Task: estimate the DFT-PBE result for γ-TiCu (+2.25% biaxial strain parallel to (001)).
Answer: density of electronic states g(E) within roughly 0.2 eV on either side of the Fermi level 0.604 states/eV per atom and mean carrier speed at the Fermi energy 3.740 10⁵ m/s

Task: estimate the PW91 result for CrFeNiCu [P4mm].
Answer: density of electronic states g(E) within roughly 0.2 eV on either side of the Fermi level 1.091 states/eV per atom, mean carrier speed at the Fermi energy 2.302 10⁵ m/s, spin polarisation of the electronic states near the Fermi level -16.85 % and highest spin magnetic moment among all atomic sites 2.671 μB

Q: What does DFT (LDA) give for a sheet of Cr3S4 (on the lattice of Cr3Se4)?
A: The density of electronic states g(E) within roughly 0.2 eV on either side of the Fermi level is 0.525 states/eV per atom, the spin polarisation of the electronic states near the Fermi level is 84.24 % and the highest spin magnetic moment among all atomic sites is 3.782 μB.

Task: estimate the PBE+D3(BJ) result for Ga1 In1 P1 Sb1 [R3m].
Answer: density of electronic states g(E) within roughly 0.2 eV on either side of the Fermi level 0.154 states/eV per atom and mean carrier speed at the Fermi energy 3.743 10⁵ m/s

Q: What does rev-vdW-DF2 give for PbSi3C2Ge2 [P3m1]?
A: The density of electronic states g(E) within roughly 0.2 eV on either side of the Fermi level is 0.178 states/eV per atom.

Q: What does DFT (LDA) give for Al4 As2 N1 P1 [Pmm2]?
A: The density of electronic states g(E) within roughly 0.2 eV on either side of the Fermi level is 0.205 states/eV per atom.

Q: What does DFT-PBE give for Pt3 Se4 Te2 [P-3m1] (ordered, space group P-3m1, 33% unlike pairs) (remark: doubtful)?
A: The density of electronic states g(E) within roughly 0.2 eV on either side of the Fermi level is 0.337 states/eV per atom.

Q: What does DFT-PBEsol give for ordered Ta0.75Nb0.25C [C2/m]?
A: The density of electronic states g(E) within roughly 0.2 eV on either side of the Fermi level is 0.341 states/eV per atom.

Q: What does DFT-PBE give for Al3 B1 C1 Pt3 [Amm2] (remark: doubtful)?
A: The density of electronic states g(E) within roughly 0.2 eV on either side of the Fermi level is 0.294 states/eV per atom.

Q: What does r²SCAN+D4 give for copper(II) iodide [P4/mmm] (remark: doubtful)?
A: The density of electronic states g(E) within roughly 0.2 eV on either side of the Fermi level is 0.516 states/eV per atom.

Task: estimate the vdW-DF-cx result for As2 Mo1 P2 W1 [Cm] (uniaxial [001] strain of -1%).
Answer: density of electronic states g(E) within roughly 0.2 eV on either side of the Fermi level 0.193 states/eV per atom, strain energy 1.055 meV atom⁻¹ and uniaxial stress (+ tensile, − compressive) -2.230 GPa

Q: What does WC give for Nb1 Si4 Ti1 Zr2 [Pmmm]?
A: The density of electronic states g(E) within roughly 0.2 eV on either side of the Fermi level is 0.500 states/eV per atom.